Calculated properties

With harmonic transition-state theory on RPBE//rev-vdW-DF2, we obtain for MoO$_{2}$Cl$_{2}$(ads) → MoO$_{2}$Cl(ads) + Cl(ads) on Mo$_{3}$Si(110) (Si termination, Si precoverage 8.9 nm⁻²) (A = 1.35 nm²) (remark: an adsorbed state may be short-lived; no saddle, as the path falls straight to the products; may be too fast, as any rise to the separated fragments isn't counted) a lg(k$_{fwd}$/s⁻¹) at 200 °C of 10.6, a lg(k$_{fwd}$/s⁻¹) at 300 °C of 10.9 and a lg(k$_{fwd}$/s⁻¹) at 400 °C of 11.1.

Calculations on CH$_{3}$CHCHC* → CH$_{3}$CCHC* + H* on Rh(100) with harmonic transition-state theory on optB88-vdW//rev-vdW-DF2 (remark: the same calculation in rev-vdW-DF2 missed its lab check on barriers) yield a lg(k$_{fwd}$/s⁻¹) at 200 °C of 5.6, a lg(k$_{fwd}$/s⁻¹) at 300 °C of 6.9, a lg(k$_{fwd}$/s⁻¹) at 400 °C of 7.7 and a log10 of the reverse reaction rate per site in s⁻¹ at unit coverages and 300 °C of 7.0.

With harmonic transition-state theory on rev-vdW-DF2, we obtain for the reaction Zr(CH3C(CH2)CH3)Cp2Cl* → ZrCp2Cl* + CH3C(CH2)CH3* on Al-terminated D023-ZrAl3(110) (remark: this method missed its lab check on barriers; no saddle was found on the path) a lg(k$_{fwd}$/s⁻¹) at 200 °C of 12.0, a lg(k$_{fwd}$/s⁻¹) at 300 °C of 12.4, a lg(k$_{fwd}$/s⁻¹) at 400 °C of 12.7 and a log10 of the reverse reaction rate per site in s⁻¹ at unit coverages and 300 °C of 5.0.

Calculations on the reaction Al(C2H5)Cl2* → AlCl2* + C2H5* on Al/Ru-terminated RuAl(110) with harmonic transition-state theory on RPBE//rev-vdW-DF2 yield a lg(k$_{fwd}$/s⁻¹) at 200 °C of 8.9, a lg(k$_{fwd}$/s⁻¹) at 300 °C of 9.6, a lg(k$_{fwd}$/s⁻¹) at 400 °C of 10.1, a log10 of the reverse reaction rate per site in s⁻¹ at unit coverages and 300 °C of 10.0 and a common logarithm of the reaction probability per molecule striking the surface from the gas at 300 °C of -0.1.

With harmonic transition-state theory on RPBE//rev-vdW-DF2, we obtain for the reaction MoH2Cp2* + O* → MoH2(cyclo[CCHCHCHCH])(Cp)* + OH* on Mo(321) precovered with 10.8 O per nm² (A = 1.67 nm²) (remark: an adsorbate's ring lies on the surface, and has nearly left its metal; an adsorbed state may be short-lived; it may split as it lands; the barrier may be far too high, as the path may not begin at the reactant's lowest pose; may be too fast, as any rise to the separated fragments isn't counted) a log10 of the forward rate constant in s⁻¹ at 200 °C, per site at unit coverages of -4.9, a log10 of the forward rate constant in s⁻¹ at 300 °C, per site at unit coverages of -1.7 and a log10 of the forward rate constant in s⁻¹ at 400 °C, per site at unit coverages of 0.5.

With harmonic transition-state theory on r2SCAN+rVV10//rev-vdW-DF2, we obtain for the reaction chd* → cyclo[CH2CHCHCHCHCH]* + H* on Ru(0001) precovered with 1.9 (MeCp) per nm² (1.59 nm² cell, chd: 1,3-cyclohexadiene) (remark: the same calculation in rev-vdW-DF2 missed its lab check on clean surfaces' barriers; may be too fast, as any rise to the separated fragments isn't counted) a lg(k$_{fwd}$/s⁻¹) at 200 °C of 11.8, a lg(k$_{fwd}$/s⁻¹) at 300 °C of 12.0 and a lg(k$_{fwd}$/s⁻¹) at 400 °C of 12.1.

Calculations on the reaction Si2H6* → SiH3SiH2* + H* on Si-terminated tetragonal MoSi2(112) precovered with 9.7 CO per nm² (1.24 nm² cell) with harmonic transition-state theory on r2SCAN+rVV10//rev-vdW-DF2 (remark: the same calculation in rev-vdW-DF2 missed its lab check on clean surfaces' barriers; the surface itself rearranges; the layer has a lower arrangement that the search missed; the layer rearranges into a higher form than its reference, and a lower one may exist; may include a further rebuilding of the surface; a lower path may have been missed) yield a lg(k$_{fwd}$/s⁻¹) at 200 °C of -16.4, a lg(k$_{fwd}$/s⁻¹) at 300 °C of -11.5 and a lg(k$_{fwd}$/s⁻¹) at 400 °C of -8.0.

Calculations on the Langmuir–Hinshelwood step H$_{2}$* + O* → OH* + H* on Si-terminated Mo$_{5}$Si$_{3}$(110) with harmonic transition-state theory on RPBE//rev-vdW-DF2 (remark: DFT didn't follow the whole path) yield a log10 of the forward rate constant in s⁻¹ at 200 °C, per site at unit coverages of -1.6, a log10 of the forward rate constant in s⁻¹ at 300 °C, per site at unit coverages of 0.3, a log10 of the forward rate constant in s⁻¹ at 400 °C, per site at unit coverages of 1.6 and a log10 of the reverse reaction rate per site in s⁻¹ at unit coverages and 300 °C of 2.1.

Calculations on CH$_{3}$CH$_{2}$CH$_{2}$C(ads) → CH$_{3}$CH$_{2}$CHC(ads) + H(ads) on Al-terminated Ni$_{2}$Al$_{3}$(10-11) with harmonic transition-state theory on r2SCAN+rVV10//rev-vdW-DF2 (remark: the same calculation in rev-vdW-DF2 missed its lab check on barriers) yield a lg(k$_{fwd}$/s⁻¹) at 200 °C of 2.1, a lg(k$_{fwd}$/s⁻¹) at 300 °C of 4.0, a lg(k$_{fwd}$/s⁻¹) at 400 °C of 5.4 and a log10 of the reverse reaction rate per site in s⁻¹ at unit coverages and 300 °C of 5.8.

With harmonic transition-state theory on optB88-vdW//rev-vdW-DF2, we obtain for the reaction CH2CHC* → CHCHC* + H* on Al/Cu-terminated η2-CuAl(001) (axes b < c < a) (remark: the same calculation in rev-vdW-DF2 missed its lab check on barriers) a lg(k$_{fwd}$/s⁻¹) at 200 °C of -1.4, a lg(k$_{fwd}$/s⁻¹) at 300 °C of 1.1, a lg(k$_{fwd}$/s⁻¹) at 400 °C of 2.9 and a log10 of the reverse reaction rate per site in s⁻¹ at unit coverages and 300 °C of 4.4.

Calculations on the reaction AlH3(N(CH3)3)* → AlH3* + N(CH3)3* on Al-terminated Al3Ta(110) precovered with 17.9 Ta per nm² (A = 1.4 nm²) with harmonic transition-state theory on rev-vdW-DF2 (remark: this method missed its lab check on clean surfaces' barriers; a bond is so stretched that an adsorbate may be little more than its pieces; an adsorbed state may be short-lived; it may split as it lands; may be too fast, as any rise to the separated fragments isn't counted; further bonds break past the saddle) yield a lg(k$_{fwd}$/s⁻¹) at 200 °C of 4.3, a lg(k$_{fwd}$/s⁻¹) at 300 °C of 5.9 and a lg(k$_{fwd}$/s⁻¹) at 400 °C of 7.0.

With harmonic transition-state theory on RPBE//rev-vdW-DF2, we obtain for the surface reaction AlH(CH$_{3}$)$_{2}$* → Al(CH$_{3}$)$_{2}$* + H* on aluminum-terminated Al$_{3}$Ti(110) precovered with 3.6 N(CH$_{3}$)$_{2}$/nm² (A = 1.4 nm²) (remark: the layer rearranges into a higher form than its reference, and a lower one may exist; an adsorbed state may be short-lived; it may split as it lands; only an estimate, as no saddle converged) a lg(k$_{fwd}$/s⁻¹) at 200 °C of 12.0, a lg(k$_{fwd}$/s⁻¹) at 300 °C of 12.0 and a lg(k$_{fwd}$/s⁻¹) at 400 °C of 12.0.